Calculated properties

amorphous In-Ga-Zn oxide (In:Ga:Zn = 1:4:1), O atom (bonded to 1 In and 2 Ga at 1.87 to 2.18 Å), defect-free, quenched sample 5; LAK on r2SCAN geometries (remark: such values missed their lab check; a learned potential made the glass); ¹⁷O NMR quadrupolar coupling parameter C_Q 5.25 MHz
bond-breaking step NH3* → NH2* + hydrogen adatom on molybdenum (321) with a preadsorbed C6H6 density of 1.2 nm⁻², 1.67 nm² surface supercell; harmonic transition-state theory on rev-vdW-DF2 (remark: this method missed its lab check on clean surfaces' barriers); base-10 logarithm of the forward reaction rate constant in s⁻¹ at 200 °C 7.3; base-10 logarithm of the forward reaction rate constant in s⁻¹ at 300 °C 8.1; base-10 logarithm of the forward reaction rate constant in s⁻¹ at 400 °C 8.7; log10 of the reverse reaction rate per site in s⁻¹ at unit coverages and 300 °C -4.4
O substituting for N at the Σ7 (21-30) twin boundary in WC-type TaN, one segregated atom for every 0.90 nm² of boundary; r²SCAN (remark: not checked against measurements; the cut leaves faces that lie above the crystal's plain ones); change in Griffith work of interfacial separation per solute atom (Rice-Wang, negative if embrittling), solute kept at the site where cleavage finds it 0.37 eV; change in ideal work of separation per area, solute remaining where cleavage leaves it 0.07 J/m²; free-surface segregation energy ΔE_seg^FS in TaN, relative to the solute on a substitutional bulk site, with the solute where cleavage leaves it (negative = segregation favored) -0.99 eV
Ga dangling bond (backed by two As and one O) with Zn in place of the Ga near the interface of Al2O3 on cation-terminated In0.5Ga0.5As(001), 0.4 Å into the In0.5Ga0.5As from interface 1, its upper cation-terminated (001) face against Al2O3; r²SCAN (remark: one site in one model; shallow levels aren't counted); defect charge q stable over the whole In0.5Ga0.5As bandgap 0.00 e
initially bare tetragonal SrTiO3(001), TiO2-ended, after adsorbing 14.9 HCl per nm², 1.21 nm² cell; r2SCAN+rVV10 (remark: a rebuilt layer, which a real surface needn't reach; from a provisional projection); mean ICOHP for H-O pairs where the added H binds to 1 O -9.03 eV; average H–O ICOBI of added H atoms coordinated to 1 O 0.72
clean Al(111) surface, band of the Al-Cl stretch of Cl bonded to Al and Mo (mixed with the antisymmetric Mo-Cl stretch of Cl bonded to Al and Mo; Al-Mo stretch of Mo bonded to four Al and four Cl; 3 modes per cell) at the reacting site before the step MoCl4* → MoCl3* + Cl* (earlier: MoCl5 dissociates at its bond to Cl), 1.1 nm² supercell; r2SCAN+rVV10; average bond length for the stretching mode 2.336 Å; longitudinal Cartesian force constant between the bonded atoms 4.4 eV/Å²; weight of the assigned motion in the band 47 %
2H-MoS2 (P63/mmc) with Se on 1% of the S sites (3.7×10²⁰ cm⁻³), bulk layered crystal, periodic array of neutral dopants, at the undoped r2SCAN+rVV10 lattice, no spin-orbit coupling; r2SCAN on r2SCAN+rVV10 geometries (remark: not checked against measurements); folding-corrected conduction band slope dE/dk relative to the undoped band's, at the energy one electron per dopant would fill up to 1.01; unfolded conduction-band spectral weight at the Fermi level expected for one electron per dopant 100 %; Se character of the conduction band at the Fermi level corresponding to one electron per dopant 0.4 %; site-projected conduction-band weight (replaced atom, before doping, at the level reached with one electron per dopant) 0.3 %
cleavage of the Si–Si bond in the Si cluster model Si(SiH3)F2-SiH3 by aqueous OH⁻, no additional explicit waters, 1 M etchant, associative pathway; ωB97M-V/C-PCM//B3LYP-D4 (remark: this method missed its lab check; with so few waters the barrier may be far off); activation free energy at 25 °C (largest rise from the reactants or any earlier minimum) 31.2 kJ mol⁻¹; log10(k_Eyring/s⁻¹) per bond at 25 °C with 1 mol/L etchant 7.3
rutile TiO2 (P42/mnm), Re on Ti's site, charge 0, spin 3/2, about D2h symmetry, nucleus: Ti with 6 O at 1.93 to 1.99 Å, 3.58 Å from the atom with the most spin, mean of 4 alike; PBEsol on HSE06 geometries (remark: hardly checked against measurements for such a metal; the orbital term is left out, and may be large); dipolar hyperfine constant T for ⁴⁷Ti (A∥ = a_iso + 2T) -0.25 MHz
the aqueous cleavage of the Si-Ge bond of SiH-Ge at a corner of a ten-atom cage cut from silicon and capped with H, as on a (111) face, with Si elsewhere (a cluster model of SiGe) by HF2⁻, 3 further explicit waters, etchant at 1 mol/L, associative path; LC-ωPBE-D3(BJ)/SMD//B3LYP-D4 (remark: this method missed its lab check; no saddle was found, so a constrained structure stands in for it); ΔG(isolated reactants → transition state 2) for cleavage of the Si–Ge bond at 25 °C 118.5 kJ mol⁻¹
fluorinated monoclinic HfO2(001) with 7.6 × 10¹⁴ bridging F atoms/cm², C atom (bonded to 3 C and Ru; one of 2 alike) of intact adsorbed Ru(EtCp)2, adsorption density 0.95 nm⁻²; HSE06 ΔSCF on r2SCAN+rVV10 geometries (remark: its lab check passed, but had no case like this; one of several forms of this termination; the surface is metastable, as it has a lower form); C 1s BE (vs. E_vac of the adsorbate-free surface, one-point calibration to experiment) 290.12 eV
a-SiO2 (4.1 OH/nm²), band of the C-C stretch of CH3 bonded to C (mixed with the C-C stretch of CH2 bonded to C and Si; one mode per cell) at the reacting site after the step O-H* + O-Si(nPr)Cl2* → (O)2Si(nPr)Cl* + HCl (earlier: Si(nPr)Cl3 binds at O-H and loses Cl as HCl), 1.5 nm² supercell; r2SCAN+rVV10 (remark: such values missed their lab check in r2SCAN+rVV10; one small patch, and a learned potential made the glass; the product may have lower forms); harmonic normal-mode frequency 1048 cm^-1; ω_harm (D in place of H) 865 cm^-1
gas-phase abstraction reaction between Cu(acac)2 and OH producing Cu(CH3C(O)CHC(CH2)O)(acac) plus H2O, acac: acetylacetonate; ωB97X-D3(BJ); 298 K reaction entropy at 1 bar 11.0 J/(mol K)
OH/H-terminated Si(100)-(2×1) (one of each per dimer, all OH on the same side of the dimer row), band of the bend of OH bonded to Si (2 modes per cell) at the reacting site before the step O-H* + MoO2Cl2 → O-MoO2Cl* + HCl, 1.2 nm² supercell; r2SCAN+rVV10; weight of the assigned motion in the band 73 %
ZrSiO4 (I41/amd), Si-site Mg (Mg_Si); DD-RSH-CAM; charge-state transition level (+1/+2) referenced to the VBM 1.84 eV; charge-state transition level (+1/+2) under the CBM 6.16 eV
CoSi2 (Fm-3m), interstitial W next to a vacancy of Co, in a hole beside the vacant site; RPBE + defect scattering theory (remark: not checked against measurements); residual resistivity per atomic percent in the dilute limit 23.7 μΩ cm per at.%
dissociation of adsorbed cyclo[CH(SiI3)CHCHCHCH] into adsorbed Cp and SiI3 on the Si-terminated HfSi(210) surface (lattice parameters b < c < a); rev-vdW-DF2 (remark: not checked against measurements; an adsorbate has partly split); energy of reaction with all species adsorbed separately -1.48 eV
cation-deficient wurtzite Al0.75Sc0.25N with 2.08% of cation sites vacant to compensate Hf on 6.25% of cation sites, (0001) film, equibiaxial strain -1%, one SQS realization (Al32Sc12Hf3N48), lowest unconstrained path found for polarization switching in 48 f.u.; r2SCAN+rVV10 (remark: not checked against measurements); switching barrier Eb 64.9 meV per formula unit
amorphous Ga-Zn oxide (Ga:Zn = 1:2), O atom (neighbours Zn at 1.83 Å (which has 3 O), Zn at 1.90 Å (4 O), Zn at 1.98 Å (4 O); 2.98 Å from the defect) at an O vacancy (charge +2; the missing O was bonded to 4 Zn; nearest metals Zn at 1.9 Å, Zn at 2.1 Å, Zn at 2.4 Å, Zn at 3.0 Å and Zn at 3.3 Å); r2SCAN ΔSCF (remark: not checked against measurements; a learned potential made the glass; without the cell's charged background, about 0.2 eV higher per unit of positive charge); O 1s XPS binding energy shift vs. the mean over O atoms in the defect-free film -0.75 eV
O vacancy with 2 N in place of 2 O beside it near the interface of amorphous HfO2 on amorphous InGa3Zn2O8, distance from interface 1 into the amorphous InGa3Zn2O8: 0.7 Å; HSE (remark: one site in one model; involves a charge at which two N have bonded as N2 or its anion; the defect moves or rebonds away from this site; this method missed its lab check); a_iso (14N, atom with the most spin, q = +5) 43.3 MHz
cleavage of the Si–N bond of the silicon nitride cluster model Si(NH2)3-NH2 by NH3 in aqueous solution, associative attack at 1 molar etchant, with 3 more water molecules included explicitly; ωB97M-V/C-PCM//B3LYP-D4 (remark: this method missed its lab check); ΔG(separated reactants → adduct IM3) at 25 °C 68.4 kJ mol⁻¹; G(product complex) − G(separated reactants) at 25 °C 18.5 kJ mol⁻¹
β-Si3N4(0001) (OH: 6.0 nm⁻², NH: 6.0 nm⁻²), etch step (*N)2(*NH)Si(OH) + HF(g) + NH3(g) → (*N)2(*NH)SiF + H2O(g) + NH3(g) (HF replacing OH, with NH3 as the proton's relay), 1.50 nm² supercell; RPBE//r2SCAN+rVV10 (remark: r2SCAN+rVV10 missed its lab check on barriers; a higher saddle may lie on the way; a lower path may exist; the saddle covers only a later part of the step; the surface is metastable, as it has a lower form); transition-state energy relative to the separated reactants 0.74 eV
Ge4SeS3 (P-1), Au on Ge's site, an ordered alloy, on the 2i site with 2 S + 1 Se neighbours at a mean 2.48 Å; r2SCAN+rVV10 (remark: the spin is unsure); number of unpaired spins in charge state +1 0.0; number of unpaired spins in charge state 0 1; number of unpaired spins in charge state -1 0.0; number of unpaired spins in charge state -3 0.0
pre-reaction complex of the gas-phase oxidative addition Mo(C6H6)(CO)2 + SiH2Cl2 → MoH(SiHCl2)(C6H6)(CO)2, in the singlet electronic state; ωB97M-V//ωB97X-D3(BJ) (remark: not checked against measurements); ΔH(298 K) relative to separated reactants -73.4 kJ mol⁻¹
metal-insulator-metal stack of monoclinic (010) HfO2 with (001) TiN electrodes and an additional oxygen dose of 7.5 × 10¹⁴ atoms/cm², added O atom (bonded to 4 Ti at 1.98 to 2.27 Å; 0.3 Å into the electrode from the electrode's outer plane) at interstitial O (0.3 Å into the electrode from the electrode's outer plane) in a stack; PBEsol ΔSCF on r2SCAN geometries (remark: atoms' shifts narrowly missed their lab check; one small model of the interface; includes a wider rearrangement of the stack; atoms move off their sites); O 1s core-electron binding energy (CEBE) from the Fermi level, with one-line calibration to experiment 530.45 eV
the reaction NiCp2* → Ni(cyclo[CCHCHCHCH])(Cp)* + H* on Ni/Si-terminated NiSi(111) precovered with 7.8 Ni per nm², 1.54 nm² cell; RPBE//rev-vdW-DF2 (remark: the barrier may be far too high, as the path may not begin at the reactant's lowest pose; it binds differently on the clean surface); transition-state destabilization relative to the clean surface, both energies referenced to the gas (positive = less stable) -0.56 eV
single germanium adatom on a bare InP(110) surface; rev-vdW-DF2 (remark: not checked against measurements); adatom adsorption energy E_ads (gas-phase atom as zero, negative if bound) -2.686 eV
In-Ga-O in the amorphous phase (In:Ga at. ratio 1:1), O atom (neighbours Ga at 1.98 Å (which has 5 O), In at 2.15 Å (6 O), In at 2.17 Å (6 O), In at 2.25 Å (5 O); 2.03 Å from the defect) at an O vacancy holding one H (charge +1; as H on metal; the missing O was bonded to 2 In and 2 Ga; nearest metals Ga at 1.6 Å, In at 2.2 Å, In at 2.3 Å, Ga at 2.6 Å and Ga at 3.6 Å); LAK on r2SCAN geometries (remark: such values missed their lab check; a learned potential made the glass); ¹⁷O NMR quadrupolar coupling parameter C_Q 2.59 MHz; ηQ 0.72
monoclinic (P21/c) ZrO2 with Y on 3.12% of the cation sites, Gd on 3.12% of the cation sites and compensating vacancies on 1.56% of the O sites, stress-free, one quasi-random Zr30YGdO63 cell; GGA-PBEsol (remark: not checked against measurements); shortest cell edge in the pseudocubic setting 5.165 Å; second-longest pseudocubic lattice parameter 5.216 Å; largest pseudocubic lattice parameter 5.323 Å
interstitial hydrogen in amorphous gallium zinc oxide (Ga:Zn = 1:1), sample #5, 162 atoms; HSE06 (relaxed in HSE06) (remark: a learned potential made the glass; the activation energy is too high, to judge by measurements); migration energy for long-range transport measured from the global-minimum site, charge state +1 1.03 eV
gas-phase DEA to Y(iPr)Cl2 giving YCl2⁻ + the isopropyl radical; B2GP-PLYP-D3(BJ)//ωB97X-D3(BJ) (remark: not checked against measurements); thermochemical onset at 0 K 1.02 eV
wurtzite CdS (P63mc) with Br on 2.78% of the S sites (5.5×10²⁰ cm⁻³), periodic array of neutral dopants, at the undoped r2SCAN+rVV10 lattice, no spin-orbit coupling; HSE06 on r2SCAN geometries (remark: this method missed its lab check); free-carrier optical mass for light polarised along c (rigid-band host, equal electron concentration) 0.338 m_0; conductivity effective mass perpendicular to c (pristine host, rigid-band model, same electron density) 0.370 m_0